DFT results

At the DFT-r2SCAN level, interstitial hydrogen in amorphous indium tungsten oxide (In:W = 14:1) (156-atom sample no. 4, Fermi level at the conduction band minimum, against ½H2) (remark: a learned potential made the glass; the activation energy is too high, to judge by measurements on In-Ga-Zn oxides) shows a formation plus migration energy for long-range diffusion, from the lowest-energy site, charge state +1 of -0.42 eV.

At the DD-PBE0 level, amorphous indium gallium zinc oxide (In:Ga:Zn = 2:1:3 in atomic ratio) with interstitial hydrogen (162-atom sample no. 1, Fermi level at the conduction band minimum, against ½H2) (remark: a learned potential made the glass; the activation energy is too high, to judge by measurements) shows a formation plus migration energy for long-range diffusion, from the lowest-energy site, charge state +1 of 0.29 eV.

According to HSE06 (relaxed in HSE06), interstitial H in amorphous In-Ga-Zn oxide (In:Ga:Zn = 3:1:2) (168-atom sample no. 3, Fermi level at the conduction band minimum, against ½H2) (remark: a learned potential made the glass; the activation energy is too high, to judge by measurements; corrected for the glass's own relaxation) has a formation plus migration energy for long-range diffusion, from the lowest-energy site, charge state +1 of 0.10 eV.

At the DFT-r2SCAN level, interstitial hydrogen in amorphous indium titanium oxide (In:Ti = 5:1) (155-atom sample no. 2, Fermi level at the conduction band minimum, against ½H2) (remark: a learned potential made the glass; the activation energy is too high, to judge by measurements on In-Ga-Zn oxides) shows a formation plus migration energy for long-range diffusion, from the lowest-energy site, charge state +1 of 0.14 eV.

At the DFT-r2SCAN level, amorphous indium gallium zinc oxide (In:Ga:Zn = 10:1:1 in atomic ratio) with interstitial hydrogen (177-atom sample no. 7, Fermi level at the conduction band minimum, against ½H2) (remark: a learned potential made the glass; the activation energy is too high, to judge by measurements) shows a formation plus migration energy for long-range diffusion, from the lowest-energy site, charge state +1 of -0.41 eV.

At the HSE06 (relaxed in HSE06) level, amorphous indium gallium zinc oxide (In:Ga:Zn = 5:1:3 in atomic ratio) with interstitial hydrogen (mean over samples, Fermi level at the conduction band minimum, against ½H2) (remark: a learned potential made the glass; the activation energy is too high, to judge by measurements) shows a formation plus migration energy for long-range diffusion, from the lowest-energy site, charge state +1 of -0.04 eV.

According to HISS, interstitial H in amorphous In-W-Zn oxide (In:W:Zn = 3:1:2) (155-atom sample no. 1, Fermi level at the conduction band minimum, against ½H2) (remark: a learned potential made the glass; the activation energy is too high, to judge by measurements on In-Ga-Zn oxides) has a formation plus migration energy for long-range diffusion, from the lowest-energy site, charge state +1 of 0.94 eV.